DFT results

Q: What does hybrid DFT (HSE06) give for a neutral vacant nickel site (site 3 of 3) in Mn4FeNi5 [C2/m, #12] (30-atom supercell, elemental reference states) (remark: doubtful: it includes the strain energy of another functional's geometry)?
A: The energy of formation is 0.64 eV.